Simulation summary

Formula; Space group; System; Functional; Remark; Result
Rh2Co3Ni; C2/m, monoclinic; -1% strain applied along the [001] axis; PBEsol; without LO-TO splitting; maximum zone-center phonon frequency (no LO-TO splitting) 281 cm-1
Hf4AlSiC2; P-6m2, hexagonal; -; vdW-DF3-opt1; -; near-Fermi-level density of states (DOS, window half-width ≈ 0.2 eV) 0.378 states/eV per atom
CdCuAg4; C2/m, monoclinic; -; HISS; -; atomic volume 17.3 Å^3/atom
ordered La3Zn2Al0.5Ga0.5; I4/mmm, tetragonal; -; r²SCAN; -; "length of lattice vector a 5.283 Å; lattice parameter c 23.00 Å; density 6.165 g/cm³; average nearest-neighbor distance ⟨d_NN⟩ 3.254 Å"
ScGe2SbSe5; Cm, monoclinic; -; r²SCAN; -; atomic volume 25.4 Å^3/atom
Cu2O; P43212, tetragonal; -; PBEsol; -; "near-Fermi-level density of states (DOS, window half-width ≈ 0.4 eV) 0.071 states/eV per atom; structural energy difference relative to the Pn-3m form 150.3 meV atom⁻¹"
Sr2PdZn; R3m, rhombohedral; -; r²SCAN; -; lowest Γ-point phonon frequency excluding acoustic modes (imaginary reported as negative) 69.36 cm-1
AgBiW2O8; P-1, triclinic; -; HSEsol; -; "calculated lowest direct bandgap 2.974 eV; direction-averaged hole mass m_h (harmonic mean) 1.617 m_0; Hill shear modulus 42.96 GPa; Young's modulus (Voigt–Reuss–Hill average) 111.9 GPa; Voigt-Reuss-Hill Poisson ratio ν_VRH 0.302; speed of sound (longitudinal, polycrystalline) 4.235 km s⁻¹"
ordered RbBr0.75I0.25; Cmmm, orthorhombic; -; r²SCAN+D3(BJ)-ATM; doubtful: it includes the strain energy of another functional's geometry; formation energy per atom -2.08 eV atom⁻¹
CoNi3Pd2; P2/m; -; vdW-DF; -; magnetic moment 0.72 Bohr magnetons per atom
ordered Cd0.5Zn0.5Se; P-4m2, tetragonal; -2% equibiaxial strain in (001); Stillinger-Weber (force field); -; atomic volume 24.6 Å^3/atom
KPO3; R3m, rhombohedral; -; LDA; -; electron band mass 0.62 m_0